Simulation summary

compound  space group  system  functional  remark  result
Ta2NbC3  P-3m1, trigonal  -  PET-OMat-S (machine-learned potential)  -  elastic constant C44 210.2 GPa
NaLa2FeO6  R-3, rhombohedral  +2% biaxial strain in the (11-20) plane  DFT-PBEsol  -  volume 12.4 Å³/atom
Mg3Cd3P4  P-42m  -  DFT (LDA)  doubtful: the gap is so narrow that the bands may be inverted  hole effective mass (harmonic mean over directions) 0.129 m0
Ag2CuSn  P3m1  -  SCAN  -  average v_F 9.725 10⁵ m/s